r2SCAN molecular dynamics gives one impact of a neutral 25 eV Ar atom on bare Si0.5Ge0.5(100)-p(2×2) with asymmetric dimers (incident along the normal, aimed at a point 0.1 Å from the middle of the widest gap between the top atoms, on a line that passes 0.51 Å from Ge 2.9 Å below the top and 1.52 Å from Ge 4.3 Å below the top, slab at 0 K, depths below the host's highest atom, negative above it) (remark: one trajectory, not a mean) a slab kinetic energy at 1.2 fs of 0.00 eV, a slab kinetic energy at 7.1 fs of 0.00 eV, a slab kinetic energy at 13 fs of 0.00 eV, a slab kinetic energy at 19 fs of 0.01 eV, a slab kinetic energy at 25.2 fs of 0.07 eV and a slab kinetic energy at 32.2 fs of 0.66 eV. r2SCAN molecular dynamics predicts that one impact of a neutral 25 eV Ar atom on bare (-111)-oriented monoclinic HfO2 surface (normal impact, in-plane distance from the aim point 0.83 Å for O (depth 1.0 Å) and 1.46 Å for Hf (depth 1.5 Å), sample at 0 K, depths referenced to the topmost host atom, negative outward) (remark: one trajectory, not a mean) has a slab kinetic energy at 37.7 fs of 8.61 eV, a slab kinetic energy at 53.6 fs of 9.03 eV, a slab kinetic energy at 78.8 fs of 8.83 eV, a slab kinetic energy at 102.8 fs of 7.97 eV, a slab kinetic energy at 144.8 fs of 7.51 eV and a slab kinetic energy at 165.8 fs of 6.91 eV. r2SCAN molecular dynamics gives one impact of a neutral 25 eV Ar atom on amorphous Si3N4 with NH2 and NH (rearranged configuration) (incident along the normal, aimed at a point 0.1 Å from the middle of the widest gap between the top atoms, on a line that passes 1.87 Å from H 2.1 Å below the top and 0.54 Å from N 3.1 Å below the top, slab at 0 K, depths below the host's highest atom, negative above it) (remark: the total energy wasn't well conserved; one trajectory, not a mean; a learned potential made the glass) a slab kinetic energy at 40.5 fs of 9.41 eV, a slab kinetic energy at 56.4 fs of 5.84 eV, a slab kinetic energy at 134.4 fs of 7.11 eV, a slab kinetic energy at 194.3 fs of 7.22 eV, a slab kinetic energy at 239.2 fs of 6.57 eV and a slab kinetic energy at 298.7 fs of 5.72 eV. r2SCAN molecular dynamics gives one impact of a neutral 14.3 eV Xe atom on bare Pt(111) (incident at 45° from the normal, on a line that passes 1.84 Å from Pt at the top and 1.91 Å from Pt at the top, slab at 0 K, depths below the host's highest atom, negative above it) (remark: one trajectory, not a mean) a slab kinetic energy at 251.2 fs of 1.93 eV and a slab kinetic energy at 292.6 fs of 2.44 eV. r2SCAN molecular dynamics gives one impact of a neutral 25 eV Ar atom on F/Si(100) at a coverage of 13.5 atoms/nm² (starting from the clean p(2×2) buckled-dimer surface) (incident along the normal, on a line that passes 1.99 Å from F 0.9 Å above the top and 1.23 Å from F 0.2 Å below the top, slab at 0 K, depths below the host's highest atom, negative above it) (remark: one trajectory, not a mean) a slab kinetic energy at 32.7 fs of 6.32 eV, a slab kinetic energy at 40.5 fs of 7.45 eV, a slab kinetic energy at 89.6 fs of 7.68 eV, a slab kinetic energy at 161.6 fs of 7.89 eV, a slab kinetic energy at 215.6 fs of 7.87 eV and a slab kinetic energy at 269.6 fs of 6.47 eV. r2SCAN molecular dynamics gives one impact of a neutral 15 eV He atom on W(100) without adsorbates (θ = 0° from the surface normal, impact parameters b_1 = 1.86 Å and b_2 = 1.99 Å (both top-layer W), T_slab = 0 K, depth = 0 at the topmost host atom, negative above) (remark: one trajectory, not a mean) a slab kinetic energy at 58.9 fs of 1.28 eV and a slab kinetic energy at 101.2 fs of 1.21 eV. r2SCAN molecular dynamics predicts that one impact of a neutral 5 eV H atom on Cu(111) without adsorbates (θ = 0° from the surface normal, impact parameters b_1 = 0.71 Å and b_2 = 1.90 Å (both top-layer Cu), T_slab = 0 K, depth = 0 at the topmost host atom, negative above) (remark: the total energy wasn't well conserved; one trajectory, not a mean; leaves out the loss to the electrons, which may be larger) has a slab kinetic energy at 59.7 fs of 0.06 eV. r2SCAN molecular dynamics gives one impact of a neutral 14 eV Ar atom on C(0001) (graphite) (impact at 45° to the surface normal on a slab at 0 K, incoming line at perpendicular distances of 1.26 and 0.43 Å from two uppermost C atoms, depth positive below the highest host atom and negative above) (remark: one trajectory, not a mean) a slab kinetic energy at 1.3 fs of 0.00 eV, a slab kinetic energy at 9.2 fs of 0.00 eV, a slab kinetic energy at 17.2 fs of 0.02 eV, a slab kinetic energy at 25.6 fs of 0.34 eV, a slab kinetic energy at 33.1 fs of 1.55 eV and a slab kinetic energy at 35.2 fs of 2.00 eV.